First-principles data

| formula | space group | case | functional | remark | result |
|---|---|---|---|---|---|
| HCOOH* → CHOH* + O* on Cp-precovered Rh(111) (1.3 Cp/nm²) | - | supercell area of 1.57 nm² | harmonic transition-state theory on rev-vdW-DF2 | this method missed its lab check on clean surfaces' barriers; any barrier to entering the layer is left out | log10 of the reactive sticking coefficient at 300 °C, neglecting site blocking by the layer -6.6 |
| non-polar orthorhombic (Pbcn) HfO2 with Sc on 6.25% of the cation sites and compensating vacancies on 1.56% of the O sites | - | clamped to the polar phase's (001) plane at -2% biaxial strain, in its own lowest orientation, one quasi-random Hf30Sc2O63 cell | DFT-PBEsol | not checked against measurements | pseudocubic short-axis length 4.917 Å; bpc (apc ≤ bpc ≤ cpc) 5.117 Å; longest pseudocubic lattice constant 5.703 Å |
| threefold-coordinated Si atom bonded to two Si and one O, close to the HfO₂/Si(001) interface | - | 0.4 Å into the Si from interface 1, the upper (001) face of Si against HfO2, total charge 0, reaction: Si-H + H2O → Si-OH + H2 | HISS + transition-state theory with a kT/h prefactor | one path at one site in one model; not checked against measurements | log10 k_−1 (k_−1 in s⁻¹, reverse step, ZPE-corrected) at 125 °C -14.7; log10 k_−1 (k_−1 in s⁻¹, reverse step, ZPE-corrected) at 400 °C -3.2 |
| bare monoclinic ZrO2(-111) | - | band of the umbrella of CH3 bonded to Si (3 modes per cell) at the reacting site after the step SiMe3(NMe2) → SiMe3* + NMe2*, 1.3 nm² cell | rev-vdW-DF2 | such values missed their lab check in r2SCAN+rVV10; the product may have lower forms | intensity-weighted average harmonic wavenumber 1231 cm-1 |
| 3C-SiC | F4̄3m | substitutional gold impurity at the carbon site, +2 charge state with 1 unpaired e⁻ | DFT (r2SCAN) | rough, as its electronic state depends on the k-points; its structure depends on the supercell's size | Au off-centering distance d_off 0.23 Å |
| near-interface oxygen vacancy in the Al₂O₃/As-terminated In₀.₅Ga₀.₅As(001) stack | - | 1.8 Å into the amorphous Al₂O₃ from interface 1, the upper (001) face of In₀.₅Ga₀.₅As terminated in arsenic, at a site bonded to 4 aluminum atoms | HISS | one site in one model; shallow levels aren't counted | charge state with the lowest formation energy at every Fermi level in the In₀.₅Ga₀.₅As gap 0.00 e |
| reaction SiHCl₃* → SiCl₃* + H* on Si-terminated CoSi₂(111) precovered with 1.3 iPr-amd per nm² | - | 1.49 nm² cell, iPr-amd: N,N'-diisopropylacetamidinate | harmonic transition-state theory on optB88-vdW//rev-vdW-DF2 | the same calculation in rev-vdW-DF2 missed its lab check on clean surfaces' barriers; may be too fast, as any rise to the separated fragments isn't counted | decadic logarithm of the forward rate coefficient in s⁻¹ at 200 °C 4.1; decadic logarithm of the forward rate coefficient in s⁻¹ at 300 °C 5.6; decadic logarithm of the forward rate coefficient in s⁻¹ at 400 °C 6.7; log10 of the reactive sticking coefficient at 300 °C, neglecting site blocking by the layer -5.8 |
| amorphous InGaZnO₄ surface carrying 6.9 × 10¹⁴ OH/cm² | - | band of the antisymmetric Si-O stretch of O bonded to Ga and Si (mixed with the Ga-O stretch of O bonded to Ga and Si; one mode per cell) at the reacting site after the step O-H* + O-SiH3* → (O)2SiH2* + H2 (earlier: SiH3(NiPr2) binds at O-H and loses NiPr2 as HNiPr2), 1.2 nm² surface cell | rev-vdW-DF2 | one small patch, and a learned potential made the glass; the product may have lower forms | mean internuclear distance r of the bonds taking part in the stretch 1.646 Å |
| GaAs | - | substitutional tin impurity at the gallium site next to antisite arsenic on the gallium sublattice, charge 0, spin 1/2, about Cs symmetry, nucleus: As with 3 As at 2.51 Å, part of the defect and with the most spin | PBEsol on HSE06 geometries | the isotropic part lacks core polarization; in a test radical the isotropic part was over 25% off the all-electron value | A_iso(⁷⁵As) 719 MHz; ⁷⁵As anisotropic hyperfine constant b (A∥ = a + 2b) 105 MHz |
| interstitial C atom in the vicinity of the a-Al₂O₃/a-InGaZn₄O₇ interface | - | 2.0 Å into the amorphous Al2O3 from interface 2, bonded to 1 Al + 2 O at charge +2, bonded to 2 Al + 1 O at charge 0, Fermi level at the VBM of amorphous InGaZn4O7, against graphite | hybrid DFT (HSE06) | one site in one model; not converged with the cell's size; not checked against measurements | defect formation energy E_f for q = +1 2.85 eV |
| dissociative attachment process e + BH₂(NiPr₂) → H + BH(NiPr₂)⁻ in the gas phase | - | - | r2SCAN-D4//ωB97X-D3(BJ) | not checked against measurements | thermochemical threshold at 0 K 4.42 eV |
| hydroxylated wurtzite ZnO(0001), with 5.6 bridging OH per nm² | - | ordered monolayer of the silanetriol C8H20O3Si (O-H* + R-Si(OH)3 → O-Si(OH)2R* + H2O, R = octyl), packing density 3.7 molecules/nm², 2 per supercell | rev-vdW-DF2 | the polar slab has an unscreened field; the silanes aren't cross-linked; protons moved, so the layer isn't quite the equation's product; includes a rearrangement of the surface | number of gauche defects in the chains 0 per cell; average number of bonds to the surface 2.5 per molecule; bond length ⟨r(Si_mol–O_surf)⟩ 1.68 Å; bond length ⟨r(O_mol–Zn_surf)⟩ 2.01 Å |